With rigid-ion Morse (force field), we obtain for TiSiO4 (#216) ((001) biaxial strain, ε = -1.5%) a cell volume per atom of 20 A^3/atom.
Calculations on Na2CdSTe (#156) (applied [1-100]–[0001] shear of +1.12%) with HSE06 hybrid DFT yield a lowest zone-center optical phonon frequency (negative if imaginary) of 73.21 cm⁻¹.